{"compound": "PuKRb2O5", "space_group": "Immm, no. 71", "method": "r2SCAN meta-GGA", "calculated Eg (direct) [eV]": 1.92, "calculated energy gap including spin-orbit interaction [eV]": 1.38}